{"compound": "hexagonal lanthanum rhodium boride LaRh₃B₂", "space_group": "P6/mmm, no. 191", "system": "r2SCAN structure", "method": "LAK + Boltzmann transport with a constant relaxation time", "remark": "the same calculation in r2SCAN missed its lab check on Hall coefficients for a constant mean free path; so anisotropic that a polycrystal's value can lie far from the mean", "ordinary R_H at 295 K (H ∥ a, low-field limit, negative if electron-like) [×10⁻¹⁰ m³/C]": 2.54, "R_H (ordinary, B → 0, B ∥ c, T = 295 K, negative if electron-like) [×10⁻¹⁰ m³/C]": 9.52, "direction-averaged ordinary low-field Hall coefficient R_H at 295 K (negative for electrons) [×10⁻¹⁰ m³/C]": 4.87}
{"compound": "cubic molybdenum platinum nitride Mo₃Pt₂N", "space_group": "P4₁32, no. 213", "system": "r2SCAN structure", "method": "r2SCAN+SOC + Boltzmann transport with a constant relaxation time", "remark": "the same calculation in r2SCAN missed its lab check on Hall coefficients for a constant mean free path", "ordinary Hall coefficient for ω_cτ ≪ 1 at 295 K (R_H < 0 for electrons) [×10⁻¹⁰ m³/C]": -8.72}
{"compound": "hexagonal zirconium monophosphide", "system": "r2SCAN structure", "method": "r2SCAN + Boltzmann transport with a constant relaxation time", "remark": "this method missed its lab check on Hall coefficients for a constant mean free path", "ordinary R_H at 295 K (H ∥ a, low-field limit, negative if electron-like) [×10⁻¹⁰ m³/C]": -16.4, "R_H (ordinary, B → 0, B ∥ c, T = 295 K, negative if electron-like) [×10⁻¹⁰ m³/C]": -5.33, "direction-averaged ordinary low-field Hall coefficient R_H at 295 K (negative for electrons) [×10⁻¹⁰ m³/C]": -12.7}
{"compound": "hexagonal LuPtSn intermetallic", "space_group": "P6̄2m, no. 189", "system": "r2SCAN structure", "method": "HSE06 + Boltzmann transport with a constant relaxation time", "remark": "the same calculation in r2SCAN missed its lab check on Hall coefficients for a constant mean free path; so anisotropic that a polycrystal's value can lie far from the mean", "ordinary R_H at 295 K (H ∥ a, low-field limit, negative if electron-like) [×10⁻¹⁰ m³/C]": 4.08, "R_H (ordinary, B → 0, B ∥ c, T = 295 K, negative if electron-like) [×10⁻¹⁰ m³/C]": 38.0, "direction-averaged ordinary low-field Hall coefficient R_H at 295 K (negative for electrons) [×10⁻¹⁰ m³/C]": 15.4}
{"compound": "hexagonal zirconium oxide Zr₃O", "space_group": "P6₃22, no. 182", "system": "r2SCAN structure", "method": "PBEsol + Boltzmann transport with a constant mean free path", "remark": "the same calculation in r2SCAN missed its lab check; a component's sign depends on the scattering that is assumed; so anisotropic that a polycrystal's value can lie far from the mean", "ordinary R_H at 295 K (H ∥ a, low-field limit, negative if electron-like) [×10⁻¹⁰ m³/C]": -0.958, "R_H (ordinary, B → 0, B ∥ c, T = 295 K, negative if electron-like) [×10⁻¹⁰ m³/C]": 12.0, "direction-averaged ordinary low-field Hall coefficient R_H at 295 K (negative for electrons) [×10⁻¹⁰ m³/C]": 3.35}
{"compound": "orthorhombic scandium iron boride ScFeB₄", "space_group": "Pbam, no. 55", "system": "r2SCAN structure, axes c < a < b", "method": "LAK + Boltzmann transport with a constant mean free path", "remark": "the same calculation in r2SCAN missed its lab check; a component's sign depends on the scattering that is assumed", "ordinary R_H at 295 K (H ∥ a, low-field limit, negative if electron-like) [×10⁻¹⁰ m³/C]": -2.75, "ordinary Hall coefficient for B ∥ b and ω_cτ ≪ 1 at 295 K (R_H < 0 for electrons) [×10⁻¹⁰ m³/C]": -2.14, "R_H (ordinary, B → 0, B ∥ c, T = 295 K, negative if electron-like) [×10⁻¹⁰ m³/C]": -7.22, "direction-averaged ordinary low-field Hall coefficient R_H at 295 K (negative for electrons) [×10⁻¹⁰ m³/C]": -4.04}
{"compound": "D022 Al₃Hf", "space_group": "I4/mmm, no. 139", "system": "r2SCAN structure", "method": "LAK + Boltzmann transport with a constant mean free path", "remark": "the same calculation in r2SCAN missed its lab check; a component's sign depends on the scattering that is assumed", "ordinary R_H at 295 K (H ∥ a, low-field limit, negative if electron-like) [×10⁻¹⁰ m³/C]": 2.27, "R_H (ordinary, B → 0, B ∥ c, T = 295 K, negative if electron-like) [×10⁻¹⁰ m³/C]": 2.56, "direction-averaged ordinary low-field Hall coefficient R_H at 295 K (negative for electrons) [×10⁻¹⁰ m³/C]": 2.37}
{"compound": "hexagonal La₇Rh₃ intermetallic", "space_group": "P6₃mc, no. 186", "system": "r2SCAN structure", "method": "PBEsol + Boltzmann transport with a constant mean free path", "remark": "the same calculation in r2SCAN missed its lab check", "ordinary R_H at 295 K (H ∥ a, low-field limit, negative if electron-like) [×10⁻¹⁰ m³/C]": 1.77, "R_H (ordinary, B → 0, B ∥ c, T = 295 K, negative if electron-like) [×10⁻¹⁰ m³/C]": 9.84, "direction-averaged ordinary low-field Hall coefficient R_H at 295 K (negative for electrons) [×10⁻¹⁰ m³/C]": 4.46}
{"compound": "rhombohedral yttrium rhodium germanide Y₂Rh₃Ge", "space_group": "R3̄m, no. 166", "system": "r2SCAN structure", "method": "LAK + Boltzmann transport with a constant mean free path", "remark": "the same calculation in r2SCAN missed its lab check; so anisotropic that a polycrystal's value can lie far from the mean", "ordinary R_H at 295 K (H ∥ a, low-field limit, negative if electron-like) [×10⁻¹⁰ m³/C]": -1.52, "R_H (ordinary, B → 0, B ∥ c, T = 295 K, negative if electron-like) [×10⁻¹⁰ m³/C]": 3.25, "direction-averaged ordinary low-field Hall coefficient R_H at 295 K (negative for electrons) [×10⁻¹⁰ m³/C]": 0.073}
{"compound": "orthorhombic Y₃Ru intermetallic", "space_group": "Pnma, no. 62", "system": "r2SCAN structure, axes c < a < b", "method": "HSE06 + Boltzmann transport with a constant mean free path", "remark": "the same calculation in r2SCAN missed its lab check", "ordinary R_H at 295 K (H ∥ a, low-field limit, negative if electron-like) [×10⁻¹⁰ m³/C]": -4.45, "ordinary Hall coefficient for B ∥ b and ω_cτ ≪ 1 at 295 K (R_H < 0 for electrons) [×10⁻¹⁰ m³/C]": -5.26, "R_H (ordinary, B → 0, B ∥ c, T = 295 K, negative if electron-like) [×10⁻¹⁰ m³/C]": 6.34, "direction-averaged ordinary low-field Hall coefficient R_H at 295 K (negative for electrons) [×10⁻¹⁰ m³/C]": -1.12}
{"compound": "LiYGa4", "space_group": "P-6m2", "system": "r2SCAN structure", "method": "LAK + Boltzmann transport with a constant mean free path", "remark": "the same calculation in r2SCAN missed its lab check; the mean Hall coefficient's sign depends on the scattering that is assumed", "ordinary R_H at 295 K (H ∥ a, low-field limit, negative if electron-like) [×10⁻¹⁰ m³/C]": -47.8, "R_H (ordinary, B → 0, B ∥ c, T = 295 K, negative if electron-like) [×10⁻¹⁰ m³/C]": 11.4, "direction-averaged ordinary low-field Hall coefficient R_H at 295 K (negative for electrons) [×10⁻¹⁰ m³/C]": -28.1}
{"compound": "Ca5Cu2Cd", "space_group": "I4/mcm", "system": "r2SCAN structure", "method": "r2SCAN + Boltzmann transport with a constant mean free path", "remark": "this method missed its lab check; a component's sign depends on the scattering that is assumed; the bands' parts of the mean Hall coefficient nearly cancel, so unequal scattering could change even its sign", "ordinary R_H at 295 K (H ∥ a, low-field limit, negative if electron-like) [×10⁻¹⁰ m³/C]": -0.771, "R_H (ordinary, B → 0, B ∥ c, T = 295 K, negative if electron-like) [×10⁻¹⁰ m³/C]": 0.527, "direction-averaged ordinary low-field Hall coefficient R_H at 295 K (negative for electrons) [×10⁻¹⁰ m³/C]": -0.338}